According to PET-OMat-S (machine-learned potential), In-site Hg (Hg_In) in tetragonal silver indium disulfide (1 out of 10) has an energy of substitution of 1.62 eV.

At the PBEsol level, Sb substituting for Pb (9-fold site) in Sr5Pb3F in Fmmm (1 in 12) shows an energy of substitution of -1.23 eV.

At the PBEsol level, Li substituting for Ga (3-fold site) in MoGa3 in P42/mnm (1 in 24) shows an energy of substitution of 1.11 eV.

According to MACE-MPA-0 (machine-learned potential), Pb-site Pt (Pt_Pb) (site 2 of 2) in trilead tetraoxide in Pbam, no. 55 (1 out of 12) has an energy of substitution of 2.03 eV.

At the r2SCAN+D3(BJ) level, Ta-site Ag (Ag_Ta) (6-fold site) in Ta₃B₂ in P4/mbm, no. 127 (1 out of 24) shows an energy of substitution of 4.80 eV.

At the SevenNet-l3i5 (machine-learned potential) level, Pd substituting for Si in Mn3Si in Fm-3m (1 in 8) (remark: doubtful: the cells may differ in a second way, such as a distortion that only some of them made, so their differences needn't come from the stated change) shows an energy of substitution of 2.30 eV.

According to PBEsol, Ta-site Sn (Sn_Ta) in TaNi₆Zn in P4/mmm, no. 123 (1 out of 4) has an energy of substitution of 1.24 eV.

At the MACE-MPA-0+D3(BJ) (machine-learned potential) level, Zr-site Mg (Mg_Zr) in monoclinic zirconium(IV) oxide in P2₁/c, no. 14 (1 out of 8) shows an energy of substitution of 6.72 eV.

According to HSE06, Ti-site Sb (Sb_Ti) in L12 TiPd₃ (1 out of 8) (remark: doubtful: it includes the strain energy of another functional's geometry) has an energy of substitution of 0.83 eV.

According to HSE06, Al-site Mg (Mg_Al) in D0c Pt₃Al (1 out of 8) has an energy of substitution of 0.83 eV.

According to HSE06, As-site Se (Se_As) (4-fold site) in Ca₂AgCu₄As₃ in C222, no. 21 (1 out of 9) has an energy of substitution of -0.29 eV.

At the SevenNet-l3i5 (machine-learned potential) level, Ru-site W (W_Ru) in ruthenium monoboride in P-6m2, no. 187 (1 out of 18) shows an energy of substitution of 0.94 eV.